Simulation summary

Task: estimate the r²SCAN+rVV10 result for the reaction [C2H5O]* + Hf(NMe2)4 → NMe2* + [C2H5O]Hf(NMe2)3 (Hf(NMe2)4 = tetrakis(dimethylamido)hafnium) at a full inhibitor layer of ethanol (bound by EtOH + OH* → C2H5O* + H2O; 5.9 per nm²) on a-HfO₂ (6.7 OH/nm²) (surface cell area 1.19 nm²) (remark: not checked against measurements; from a constrained structure, not a true saddle; one patch of a glass that a learned potential made).
Answer: transition-state energy relative to the separated reactants 1.57 eV and Ea from the adsorbed state 2.41 eV

Task: estimate the r²SCAN result for one additional F atom incorporated in an amorphous TaN matrix (mean across supercells) (remark: not checked against measurements; a learned potential made the glass).
Answer: zero-point correction to the solution energy at the most stable site (from F2 gas) 0.03 eV

Task: estimate the RPA@PBEsol//r²SCAN+rVV10 result for Ru(η5-C5H5)2 adsorbed on clean W(110) (adsorbed without dissociation, 0.88/nm²) (remark: not checked against measurements; the RPA's k-mesh may be too coarse; partly dissociated, with a bond stretched by over 18%).
Answer: adsorption energy, defined as E(adsorbate/surface) − E(surface) − E(free adsorbate) -2.31 eV

Task: estimate the r²SCAN+rVV10 result for a free-standing Hf₀.₅Zr₀.₅O₂ slab (parent phase: tetragonal P42/nmc, orientation: (101), cation layers: 5) (Miller indices referred to a 3.6 × 3.6 × 5.2 Å cell, alternating Hf and Zr planes, 1 NH₃ adsorbed per 45 Å² cell on each surface) (remark: not checked against measurements; it may have no barrier to the lower form; sensitive to the arrangement of H; only metastable).
Answer: ⟨d_bond⟩ in cation layer 1 from the higher-E_vac face 2.129 Å, ⟨d_bond⟩ in cation layer 2 from the higher-E_vac face 2.139 Å, ⟨d_bond⟩ in cation layer 3 from the higher-E_vac face 2.150 Å, ⟨d_bond⟩ in cation layer 4 from the higher-E_vac face 2.148 Å and ⟨d_bond⟩ in cation layer 5 from the higher-E_vac face 2.140 Å

Task: estimate the r²SCAN+rVV10 result for substrate-free 1L-GaTe with one adsorbed Au atom (remark: the same atoms are lower as another defect; such values missed their lab check).
Answer: donor level (1+/0) above Ev 0.61 eV, donor ionization energy (1+/0) 1.24 eV, vacuum-aligned ε(+1/0) -4.93 eV, acceptor ionization energy (0/1-) 1.68 eV, acceptor level (0/1-) below Ec 0.17 eV and vacuum-aligned ε(0/-1) -3.86 eV

Q: What does HSE06 give for a manganese-on-lanthanum substitution (MnLa) in A-type lanthana (spin magnetic moments of 3 and 4 μB in charge states +1 and 0, respectively, metastable in charge state +1) (remark: one charge is never the lowest (negative U); may be a broken-symmetry spin state; the host itself traps this carrier about as well)?
A: The donor level (1+/0) above Ev is 0.64 eV and the donor ionization energy (1+/0) is 4.60 eV.

Task: estimate the r²SCAN result for an O atom (bonded to 3 In and 1 Zn; 3.81 Å from the defect) at an O vacancy (charge +2; the missing O was bonded to 1 In, 1 Ga and 1 Zn; nearest metals In at 2.3 Å, Zn at 2.4 Å, Ga at 2.8 Å, In at 3.1 Å and Ga at 3.4 Å) in underdense amorphous InGaZnO₄ of density 5.24 g/cm³ (remark: not checked against measurements; a learned potential made the glass; without the cell's charged background, about 0.2 eV higher per unit of positive charge; with the core hole its sign may differ).
Answer: O 1s XPS binding energy shift (initial-state approximation) referenced to the mean of all O sites in the defect-free film 0.24 eV and initial-state O 1s core-level binding energy shift relative to the same atom in the defect-free structure 0.25 eV

Q: What does HISS give for a boron-on-silicon substitution (BSi) in quartz (silica) in P3₂21, No. 154 (total magnetic moment 1 μB for q = 0 and 0 μB for q = -1) (remark: this method missed its lab check)?
A: The acceptor ionization energy (0/1-) is 2.62 eV and the acceptor level (0/1-) below Ec is 6.35 eV.